First-principles data

## alpha-alumina, Al-site vacancy adjacent to Si at the Al position, charge +1, spin 3/2, about C3 symmetry, nucleus: Al with 6 O at 1.85 to 1.96 Å, 4.0 Å from the atom with the most spin, mean of 3 alike
HSE06 results
remark: the ground state is unsure; the isotropic part lacks core polarization
smallest-magnitude principal value of the ²⁷Al hyperfine tensor: 0.77 MHz
principal ²⁷Al hyperfine coupling of second-largest magnitude: 0.79 MHz
largest-magnitude principal component of A(²⁷Al): 2.80 MHz